Calculated properties

| Compound | Symmetry | System | Functional | Remark | Result |
|---|---|---|---|---|---|
| Ag<sub>3</sub>InGa<sub>2</sub>Se<sub>6</sub> | I-4, no. 82 | P<sub>i</sub> | the study of a defect in DD-RSH-CAM (with r2SCAN+rVV10's lattice and size correction) | - | defect's donor level by DD-RSH-CAM, below the conduction-band bottom 0.97 eV; defect's acceptor level by DD-RSH-CAM, above the valence-band top 1.06 eV; defect's deepest level by DD-RSH-CAM, from the nearer band edge 0.79 eV |
| RhZn<sub>15</sub>Sn<sub>16</sub>Sb<sub>32</sub> | P-4, no. 81 | - | HSEsol | - | formation energy -0.1 eV per atom |
| Mg<sub>2</sub>RhIn<sub>5</sub> | Cmcm, no. 63 | - | r²SCAN | - | formation energy -0.2 eV per atom |
| YRh<sub>2</sub>Si<sub>2</sub> | I4/mmm, no. 139 | - | r2SCAN with the RPA's correction | - | mean energy of a set of vacancies with the RPA's correction 2.26 eV |
| Y<sub>2</sub>Ni<sub>2</sub>Cu<sub>15</sub> | C2/m, no. 12 | - | r²SCAN | - | volume 13 Å³ per atom |
| V<sub>5</sub>Se<sub>4</sub> | I4/m, no. 87 | (100) slab | PBEsol | - | surface energy 0.8 J/m² |
| scheelite-type potassium perruthenate | - | - | HSE06 | - | magnetic moment 0.0 μB per atom |
| TlCu<sub>2</sub>Te<sub>3</sub> | Cc, no. 9 | (110) slab | r2SCAN+rVV10 | - | surface energy 0.5 J/m² |
| Ca3C3Cl2 | Cmcm | (131) surface | r²SCAN | may be polar | surface energy 0.8 J/m² |
| Zr<sub>5</sub>Co<sub>2</sub> | C2/c, no. 15 | - | r²SCAN | - | magnetic moment 0.0 μB per atom |
| Cd<sub>2</sub>In<sub>2</sub>O<sub>5</sub> | R3m, no. 160 | (10-11) slab | r²SCAN | - | surface energy 1.1 J/m² |
| yttrium indium oxide | P6<sub>3</sub>cm, no. 185 | (11-20) slab | r²SCAN | on (11−20), nearest to In and O | barrier to splitting adsorbed H2 in r2SCAN 0.63 eV; barrier to splitting gaseous H2 in r2SCAN 0.493 eV; transition-state energy for splitting H2 in r2SCAN 0.49 eV |